Calculated properties

β-Si3N4 (P63/m), interstitial Ti, charge +2, spin 1, about S6 symmetry | DD-PBE0 on HSE06 geometries | spin population summed over all N atoms 0.14 electrons | spin population summed over all Si atoms 0.09 electrons | spin population summed over all Ti atoms 1.76 electrons